Simulation summary

[HSE06 on r2SCAN geometries] F-43m phase of GaP with Mg-for-Ga substitution at 6.25% of the Ga positions (doping level 1.5×10²¹ cm⁻³), periodic array of neutral dopants, at the undoped r2SCAN lattice, no spin-orbit coupling (remark: this method missed its lab check): calculated Eg(charged) − Eg(neutral) for the undoped host with as many holes in jellium = 0.012 eV, conductivity effective mass of the undoped host with an equal hole concentration in jellium = 0.475 m_e, unscreened plasma energy of the pristine host with as many holes and a uniform compensating background charge = 2.12 eV
[LAK on r2SCAN geometries] Ge-substituted InSb (F-43m, 1.56% Ge occupancy on the Sb site, 2.3×10²⁰ cm⁻³), periodic array of neutral dopants, at the undoped r2SCAN+rVV10 lattice, no spin-orbit coupling (remark: the same calculation in HSE06 missed its lab check): calculated Eg(charged) − Eg(neutral) for the undoped host with as many holes in jellium = -0.001 eV, increase in the absorption threshold energy on adding the same number of holes to the undoped host in jellium = 0.268 eV, conductivity effective mass of the undoped host with an equal hole concentration in jellium = 0.371 m_e, unscreened plasma energy of the pristine host with as many holes and a uniform compensating background charge = 0.915 eV